DFT results

1. Al1 Au1 S2 in C2/m, #12: DFT-PBE mean bond length between the Al site and its 6 nearest neighbours 2.449 Å